Computed values

ordered Cd0.25Zn0.5Hg0.25Se0.75Te0.25 in Cm, No. 8
functional: TASK
hole effective mass (harmonic mean over directions): 0.265 m_e